{"formula": "clean TiN(100)", "case": "etch step CH3Cl(g) → CH3 (on 1 Ti) + Cl (on 1 Ti) (CH3Cl breaking its C-Cl bond), 1.16 nm² cell", "xc": "r²SCAN+rVV10", "remark": "its electronic state is in doubt", "Cl-C separation at the saddle point (bond broken in the reaction) [Å]": 2.17, "lower bound for the TS imaginary mode (magnitude) [cm-1]": 430}